DFT results

According to AM05, IrNiPb4 (P4/mmm) has a density of states within about 0.2 eV of the Fermi energy of 0.461 states/eV per atom.

At the r²SCAN level, the potassium silver fluoride KAgF2 (R-3m) shows a D_calc of 3.647 g/cm^3, an average nearest-neighbor distance of 2.176 Å, a cell parameter a of 3.745 Å, a lattice parameter c of 20.80 Å and a mean Ag-site bond distance (CN = 2) of 2.037 Å.

At the r²SCAN level, the Ca-Ti-Ir compound CaTi2Ir2 (I4/mmm) (7.5 GPa) (remark: without LO-TO splitting) shows a highest optical phonon frequency at Γ of 325 cm⁻¹.

According to PBEsol, GaAl5P5As (Cm) (at 2 GPa) has a lowest zone-center optical phonon frequency (negative if imaginary) of 76.38 cm⁻¹, an average high-frequency dielectric constant of 8.838 and an orientationally averaged refractive index in the long-wavelength limit of 2.973.

At the r2SCAN+D3(BJ)-ATM+SOC level, Sn3Se4Te2 (P3m1) (2 GPa) shows a cell volume per atom of 26.8 A^3/atom.

According to PBEsol, the indium tin bromide InSnBr3 (C2/m) (remark: doubtful) has an average high-frequency dielectric constant of 6.354 and an orientationally averaged refractive index in the long-wavelength limit of 2.521.

According to LDA, the Mg-V-Ga compound MgV2Ga4 (I4/mmm) has a cell volume per atom of 14.9 A^3/atom.

According to r²SCAN, β-SrCN2 (R-3m) (remark: without LO-TO splitting) has a highest optical phonon frequency at Γ of 2071 cm⁻¹.

According to rSCAN, cubic Rb2TeBr6 (lattice parameters set to Cs2TeBr6 values) has a CBM effective mass of 0.45 m_0.

At the PBEsol level, CdSiPAs (I212121) (remark: doubtful) shows a low-frequency dielectric constant of 14.6.

According to mBEEF, Hf2TiMnAl3 (P6mm) (remark: doubtful) has a net spin moment of 0.29 Bohr magnetons per atom.

According to HSE06, the barium copper silver oxide Ba2Cu3AgO4 (C2/m) (1.5 GPa) has a calculated minimum direct band gap of 2.885 eV.

According to AM05, GaAl3SbAs3 (R3m) has a harmonic average of the effective mass of holes over crystal directions of 0.175 m_0.

According to MACE-MPA-0 (machine-learned potential), double perovskite Ba2CdTeO6 has a cell volume per atom of 15.5 A^3/atom.

At the PBEsol+DMFT level, the holmium cobalt boride HoCo3B2 (P6/mmm) (+3% strain along the [11-20] axis, no transverse cell relaxation) shows a largest lasting magnetic moment of any d shell in the paramagnetic regime of 0.160 μ_B, a maximum instantaneous local moment of a d shell of 1.425 μ_B and a m*/m_band of 1.336.

At the PBEsol level, Sc4CS2 (Cmmm) shows a Debye temperature Θ_D from the average sound velocity of 546.3 K.